Simulation summary

formula; symmetry; method; result
FePd2; I4/mmm; r2SCAN; "mean Bader charge (Fe) 0.68 e; mean Bader charge (Pd) -0.34 e"
NbPt14Zn; P4/mmm; r2SCAN; volume 15.3 Å³/atom